{"formula": "Ac2SeTeF2", "sg": "#164", "xc": "r²SCAN+rVV10", "ΔE_f [eV per atom]": -3.3}